Simulation summary

HSE03 predicts that a (10-10) slab of Y3MnAl3Si2 in P-62m (11.8 Å film) (remark: not the ground state; doubtful) has a work function of 2.91 eV.
HSE06 predicts that a slab model of the (110) surface of RuPdGa2 (about 9 Å thick, with Sn for the outermost Ga) has a work function of 4.34 eV.
PBEsol predicts that the (101) surface of La6Sn3O2 in I4/mmm (9.5 Å film) has a work function of 2.20 eV.
r²SCAN predicts that a (11-20) slab of ordered ScTe0.5Se0.5 in P-6m2 (3.9 Å film) has a work function of 3.72 eV.
HSE06 gives a (1 1 0) slab of TaNbMoMn in F-43m (6.6 Å film) a work function of 4.62 eV.
PBEsol predicts that the (110) surface of Sr2HgGe in Fm-3m (8.2 Å film) has a work function of 3.14 eV.
r²SCAN predicts that a (1 0 0) slab of MnAg3Se4 in I-42m (5.8 Å film) has a work function of 5.44 eV.
r²SCAN gives a (0 1 0) slab of NbMo5 in C2/m (8.9 Å film) a work function of 4.56 eV.
r2SCAN+rVV10 predicts that the (001) surface of TaCo2B4 in Immm (6.2 Å film) has a work function of 5.09 eV.
r²SCAN gives a neutral Ru vacancy in a sheet of Ag2RuBr6 (36-atom cell) (remark: doubtful) a work function of 6.48 eV.
PBEsol gives a (1 1 0) slab of TaNbCrRu in P4mm (6.6 Å film) a work function of 4.64 eV.
r²SCAN predicts that the (100) surface of Au2Ag2SnBi in I4mm (4.1 Å film) has a work function of 3.74 eV.
PBEsol predicts that a (0001) slab of PtNi2Ge4 in R-3m (16.9 Å film) has a work function of 4.15 eV.
r²SCAN predicts that a (11-20) slab of VMoN2 in P-6m2 (7.0 Å film) has a work function of 4.43 eV.
r²SCAN predicts that the (110) surface of Pd3NiCu2 in P4/mmm (8.3 Å film) has a work function of 4.91 eV.
r²SCAN gives a (11-20) slab of RuCo2Ag in P3m1 (5.3 Å film) a work function of 4.33 eV.
LDA gives a (110) film of MgRu2Al3 (about 9 Å thick (on the ordered crystal's own axes), with In for the outermost Al) a work function of 4.52 eV.
MVS gives a (10-11) slab of SrZn2 in P6/mmm (14.2 Å film) a work function of 2.58 eV.
HSE12 gives a (1 0 0) slab of PbTe3 in P4/nmm (8.9 Å film) a work function of 4.65 eV.
HISS predicts that the (100) surface of Sr2Cu in I4/mcm (11.4 Å film) (remark: doubtful: the cells may differ in a second way, such as a distortion that only some of them made, so their differences needn't come from the stated change) has a work function of 2.46 eV.
r2SCAN+SOC predicts that a (1 1 0) slab of Pt5Al in P4/mmm (9.8 Å film) has a work function of 5.33 eV.
r2SCAN+rVV10 predicts that the (11-20) surface of HfZrCS in R3m (6.7 Å film) has a work function of 3.60 eV.
r²SCAN predicts that a (1 1 0) slab of RhNiCu4 in P4/mmm (7.3 Å film) has a work function of 4.79 eV.
AM05 predicts that the (0001) surface of MgAg3 in P63/mmc (4.7 Å film) (remark: doubtful) has a work function of 4.01 eV.
rVV10 predicts that an ultrathin sheet of Nb2Te in P4/nmm (2 layers) has a work function of 3.95 eV.
PBEsol predicts that a slab model of the (100) surface of ScHfSn (about 8 Å thick ({110} on the underlying tetragonal axes), with Ti for the outermost Sc) has a work function of 3.97 eV.
HSE06 predicts that a slab model of the (101) surface of Sr2Ag (about 10 Å thick, with In for the outermost Sr) has a work function of 3.23 eV.
HSE06 predicts that a (1 0 0) slab of Pd6SnTe2 in I4mm (6.0 Å film) has a work function of 4.74 eV.
optB88-vdW gives a (10-10) slab of Zr6RuIn in R-3 (9.3 Å film) a work function of 3.86 eV.
PBEsol predicts that a sheet of NbMo2Se4Te2 has a work function of 5.05 eV.
PBEsol gives a (1 1 0) slab of AuAl in I4/mcm (12.3 Å film) a work function of 4.42 eV.
vdW-DF2 gives a (1 1 0) slab of Ca4Mg in P-421c (5.0 Å film) a work function of 2.97 eV.